Simulation summary

| Formula | Space group | Theory | Shear modulus [GPa] | Young's modulus [GPa] |
|---|---|---|---|---|
| wolframite-type gallium tantalate | P2/c | r²SCAN | 95 | 250 |